Relaxed structures from a DFT study of Be on Zn's site at the intrinsic stacking fault on (111) in ZnS (F-43m)

They can include metastable forms and reference structures, such as a clean host or a free molecule. Learned potentials proposed many of the starting structures, and made any amorphous part.

A guest at one site (BeS96Zn95), relaxed in r2SCAN:
192
Lattice="11.4345 -6.6017 0 0 13.2034 0 0 0 24.9151" pbc="T T T"
S 5.714 -3.3 2.318
S 9.527 -3.3 2.322
S 0.013 0.007 2.284
S 3.799 0.007 2.284
S 7.621 0.003 2.318
S 1.906 3.286 2.284
S 5.72 3.302 2.322
S 9.533 3.302 2.318
S -0.001 6.598 2.318
S 3.813 6.598 2.318
S 7.626 6.605 2.318
S 1.906 9.901 2.322
Zn 7.621 -4.399 3.098
Zn 1.906 -1.097 3.088
Zn 5.705 -1.093 3.081
Zn 9.526 -1.099 3.098
Zn 0.003 2.199 3.088
Zn 3.81 2.199 3.088
Zn 7.626 2.203 3.098
Zn 1.906 5.487 3.081
Zn 5.721 5.503 3.098
Zn 9.542 5.509 3.081
Zn 0.001 8.799 3.098
Zn 3.811 8.799 3.098
S 7.622 -4.4 5.433
S 1.906 -1.099 5.424
S 5.712 -1.097 5.42
S 9.527 -1.099 5.433
S 0.002 2.2 5.424
S 3.811 2.2 5.424
S 7.625 2.202 5.433
S 1.906 5.495 5.42
S 5.719 5.502 5.433
S 9.535 5.505 5.42
S 0.001 8.801 5.433
S 3.812 8.801 5.433
Zn 9.53 -5.5 6.207
Zn 3.811 -2.2 6.207
Zn 7.618 -2.197 6.207
Zn 1.906 1.1 6.208
Zn 5.717 1.101 6.207
Zn 9.529 1.1 6.214
Zn 0 4.4 6.207
Zn 3.812 4.4 6.207
Zn 7.629 4.405 6.207
Zn 1.906 7.695 6.207
Zn 5.718 7.702 6.214
Zn 0.002 11.004 6.207
S 9.53 -5.501 8.544
S 3.812 -2.2 8.544
S 7.622 -2.199 8.544
S 1.906 1.101 8.544
S 5.717 1.101 8.544
S 9.529 1.101 8.55
S 0.001 4.401 8.544
S 3.812 4.401 8.544
S 7.625 4.402 8.544
S 1.906 7.7 8.544
S 5.718 7.702 8.55
S 0.001 11.003 8.544
Zn 5.717 -3.299 9.332
Zn 9.528 -3.3 9.328
Zn 0.001 0 9.33
Zn 3.812 0 9.33
Zn 7.622 0 9.332
Zn 1.906 3.301 9.33
Zn 5.719 3.302 9.328
Zn 9.53 3.302 9.332
Zn 0.001 6.601 9.332
Zn 3.811 6.601 9.332
Zn 7.625 6.602 9.332
Zn 1.906 9.902 9.328
S 5.719 -3.299 11.672
S 9.53 -3.301 11.668
S 0 0 11.67
S 3.812 0 11.67
S 7.623 -0.002 11.672
S 1.906 3.301 11.67
S 5.717 3.3 11.668
S 9.528 3.303 11.672
S 0.002 6.602 11.672
S 3.81 6.602 11.672
S 7.624 6.6 11.672
S 1.906 9.904 11.668
Zn 9.529 -5.501 12.457
Zn 3.811 -2.2 12.457
Zn 7.627 -2.202 12.46
Zn 1.906 1.1 12.455
Zn 5.717 1.101 12.457
Zn 9.529 1.1 12.453
Zn 0 4.401 12.457
Zn 3.812 4.401 12.457
Zn 7.62 4.399 12.46
Zn 1.906 7.706 12.46
Zn 5.718 7.702 12.453
Zn 0.001 11.003 12.457
S 3.814 -2.2 14.797
S 7.633 -2.206 14.801
S 1.906 1.1 14.794
S 5.718 1.099 14.797
S 9.529 1.1 14.791
S 0.001 4.402 14.797
S 3.811 4.402 14.797
S 7.614 4.396 14.801
S 11.433 4.401 14.797
S 1.906 7.713 14.801
S 5.718 7.702 14.791
S 9.529 7.7 14.797
Zn 5.721 -3.302 15.573
Zn 9.539 -3.307 15.592
Zn 0.001 0 15.576
Zn 3.811 0 15.576
Zn 7.626 -0.003 15.573
Zn 1.906 3.3 15.576
Zn 5.708 3.295 15.592
Zn 9.525 3.3 15.573
Zn 0.002 6.605 15.573
Zn 3.811 6.605 15.573
Zn 7.621 6.599 15.573
Zn 1.906 9.914 15.592
S 5.726 -3.304 17.908
S 9.554 -3.315 17.932
S 3.814 -0.002 17.911
S 7.631 -0.006 17.908
S 1.906 3.303 17.911
S 5.693 3.286 17.933
S 9.521 3.297 17.908
S 0.002 6.61 17.908
S 3.811 6.61 17.908
S 7.616 6.596 17.908
S 11.433 6.6 17.911
S 1.906 9.931 17.932
Zn 7.632 -4.406 18.688
Zn 1.906 -1.068 18.727
Zn 5.722 -1.103 18.681
Zn 9.537 -1.105 18.688
Zn 0.029 2.184 18.727
Zn 3.784 2.184 18.728
Zn 7.615 2.196 18.688
Zn 1.906 5.507 18.681
Zn 5.71 5.496 18.688
Zn 9.525 5.499 18.681
Zn 0.001 8.812 18.688
Zn 3.812 8.812 18.688
S 7.651 -4.413 21.022
S 5.722 -1.103 21.014
S 9.553 -1.118 21.022
S 7.596 2.189 21.022
S 1.906 5.506 21.014
S 5.694 5.484 21.022
S 9.525 5.499 21.014
S 0.004 8.832 21.022
S 3.809 8.832 21.022
S 1.906 -0.939 21.074
S 0.14 2.12 21.074
S 3.672 2.12 21.075
Zn 9.579 -5.504 21.791
Zn 3.789 -2.156 21.791
Zn 7.631 -2.205 21.79
Be 1.906 1.1 21.793
Zn 5.667 1.098 21.791
Zn 9.529 1.1 21.787
Zn 0.027 4.359 21.791
Zn 3.785 4.359 21.791
Zn 7.616 4.397 21.79
Zn 1.906 7.711 21.79
Zn 5.718 7.702 21.787
Zn 0.023 11.047 21.791
S 1.906 1.1 23.951
S 9.532 -5.498 24.123
S 3.808 -2.2 24.123
S 7.622 -2.2 24.124
S 5.715 1.104 24.123
S 9.529 1.1 24.122
S -0.001 4.397 24.123
S 3.813 4.397 24.123
S 7.625 4.402 24.124
S 1.906 7.7 24.124
S 5.718 7.702 24.122
S 0.005 11.004 24.123
Zn 5.715 -3.3 24.898
Zn 9.527 -3.3 24.903
Zn 0.027 0.015 24.856
Zn 3.785 0.015 24.856
Zn 7.621 0.002 24.898
Zn 1.906 3.27 24.856
Zn 5.72 3.302 24.903
Zn 9.532 3.302 24.898
Zn 0 6.599 24.898
Zn 3.812 6.599 24.898
Zn 7.626 6.604 24.898
Zn 1.906 9.9 24.903

A guest at one site (BeS96Zn95), relaxed in r2SCAN:
192
Lattice="11.4345 -6.6017 0 0 13.2034 0 0 0 24.9151" pbc="T T T"
S 0 0.001 2.148
S 5.716 -3.299 2.321
S 9.527 -3.304 2.321
S 3.808 0.004 2.321
S 7.623 0.001 2.319
S 1.907 3.297 2.321
S 5.719 3.303 2.322
S 9.533 3.303 2.321
S 0 6.601 2.321
S 3.811 6.603 2.319
S 7.626 6.606 2.321
S 1.901 9.905 2.321
Zn 7.621 -4.399 3.1
Zn 1.879 -1.084 3.053
Zn 5.715 -1.098 3.096
Zn 9.528 -1.102 3.096
Zn 0 2.171 3.053
Zn 3.814 2.203 3.1
Zn 7.626 2.203 3.096
Zn 1.906 5.499 3.096
Zn 5.72 5.504 3.096
Zn 9.555 5.518 3.053
Zn 0 8.8 3.1
Zn 3.809 8.804 3.096
S 7.621 -4.399 5.434
S 1.893 -1.092 5.397
S 5.715 -1.097 5.43
S 9.528 -1.103 5.43
S 0 2.187 5.397
S 3.813 2.202 5.434
S 7.627 2.202 5.43
S 1.907 5.499 5.43
S 5.72 5.505 5.43
S 9.542 5.51 5.397
S 0 8.801 5.434
S 3.808 8.804 5.43
Zn 9.531 -5.502 6.2
Zn 3.799 -2.192 6.193
Zn 7.62 -2.199 6.21
Zn 1.903 1.099 6.2
Zn 5.72 1.103 6.21
Zn 9.53 1.098 6.21
Zn 0 4.387 6.193
Zn 3.815 4.403 6.21
Zn 7.636 4.409 6.193
Zn 1.905 7.699 6.21
Zn 5.715 7.705 6.21
Zn 0 11.006 6.2
S 9.53 -5.502 8.536
S 3.806 -2.197 8.533
S 7.622 -2.2 8.545
S 1.905 1.1 8.536
S 5.719 1.102 8.545
S 9.529 1.099 8.545
S 0 4.395 8.533
S 3.813 4.402 8.545
S 7.629 4.405 8.533
S 1.906 7.701 8.545
S 5.717 7.704 8.545
S 0 11.005 8.536
Zn 5.712 -3.297 9.324
Zn 9.529 -3.302 9.325
Zn 0 0.001 9.325
Zn 3.81 0.001 9.325
Zn 7.623 0.001 9.33
Zn 1.906 3.3 9.325
Zn 5.723 3.305 9.324
Zn 9.53 3.302 9.325
Zn 0 6.596 9.324
Zn 3.812 6.602 9.33
Zn 7.625 6.603 9.325
Zn 1.905 9.904 9.325
S 5.716 -3.299 11.664
S 9.53 -3.301 11.665
S 0 0.001 11.665
S 3.811 0 11.665
S 7.623 0.001 11.669
S 1.905 3.301 11.665
S 5.72 3.303 11.664
S 9.529 3.302 11.665
S 0 6.6 11.664
S 3.812 6.602 11.669
S 7.624 6.602 11.665
S 1.906 9.904 11.665
Zn 9.529 -5.501 12.452
Zn 3.811 -2.2 12.455
Zn 7.623 -2.201 12.451
Zn 1.906 1.101 12.452
Zn 5.717 1.102 12.451
Zn 9.53 1.101 12.451
Zn 0 4.401 12.455
Zn 3.812 4.4 12.451
Zn 7.624 4.402 12.455
Zn 1.905 7.703 12.451
Zn 5.718 7.704 12.451
Zn 0 11.004 12.452
S 9.529 -5.501 14.792
S 3.813 -2.201 14.795
S 7.623 -2.201 14.79
S 1.906 1.101 14.792
S 5.716 1.101 14.79
S 9.529 1.102 14.791
S 0 4.404 14.795
S 3.811 4.401 14.79
S 7.621 4.401 14.795
S 1.905 7.704 14.79
S 5.718 7.703 14.79
S 0 11.003 14.792
Zn 5.72 -3.302 15.577
Zn 9.529 -3.3 15.574
Zn 0 0.001 15.572
Zn 3.811 0.001 15.574
Zn 7.623 0.001 15.568
Zn 1.906 3.301 15.574
Zn 5.714 3.3 15.577
Zn 9.529 3.302 15.574
Zn 0 6.606 15.577
Zn 3.811 6.602 15.568
Zn 7.623 6.603 15.574
Zn 1.905 9.903 15.574
S 5.726 -3.305 17.914
S 9.529 -3.299 17.91
S 0 0.001 17.908
S 3.812 -0.001 17.91
S 7.623 0.001 17.903
S 1.905 3.303 17.91
S 5.708 3.296 17.914
S 9.527 3.302 17.91
S 0 6.613 17.914
S 3.811 6.602 17.903
S 7.622 6.601 17.91
S 1.907 9.904 17.91
Zn 7.633 -4.406 18.704
Zn 1.905 -1.099 18.688
Zn 5.72 -1.102 18.685
Zn 9.529 -1.096 18.685
Zn 0 2.201 18.688
Zn 3.801 2.196 18.704
Zn 7.619 2.2 18.685
Zn 1.905 5.506 18.685
Zn 5.714 5.499 18.685
Zn 9.529 5.503 18.688
Zn 0 8.815 18.704
Zn 3.815 8.802 18.685
S 7.647 -4.414 21.045
S 1.908 -1.101 21.023
S 5.724 -1.105 21.02
S 9.529 -1.091 21.02
S 0 2.204 21.024
S 3.786 2.187 21.045
S 7.614 2.198 21.02
S 1.904 5.511 21.02
S 5.71 5.497 21.02
S 9.526 5.501 21.024
S 0 8.832 21.045
S 3.819 8.8 21.02
Zn 9.556 -5.517 21.84
Zn 3.816 -2.202 21.794
Zn 7.631 -2.204 21.8
Zn 1.877 1.085 21.84
Zn 5.709 1.096 21.8
Zn 9.528 1.111 21.8
Zn 0 4.407 21.794
Zn 3.803 4.397 21.8
Zn 7.618 4.399 21.794
Zn 1.905 7.712 21.8
Zn 5.725 7.698 21.8
Zn 0 11.036 21.84
S 3.815 -2.202 24.126
S 7.647 -2.217 24.134
S 5.689 1.089 24.134
S 9.532 1.131 24.134
S -0.001 4.407 24.126
S 3.787 4.384 24.134
S 7.618 4.4 24.127
S 1.902 7.733 24.134
S 5.744 7.691 24.134
S 9.668 -5.581 24.187
S 1.765 1.021 24.187
S 0 11.165 24.187
Zn 5.725 -3.304 24.902
Zn 9.555 -3.342 24.904
Be -0.001 0.001 24.906
Zn 3.761 -0.001 24.903
Zn 7.623 0.001 24.899
Zn 1.878 3.26 24.904
Zn 5.71 3.297 24.903
Zn 9.551 3.346 24.904
Zn 0 6.611 24.902
Zn 3.811 6.603 24.899
Zn 7.673 6.601 24.903
Zn 1.882 9.948 24.904
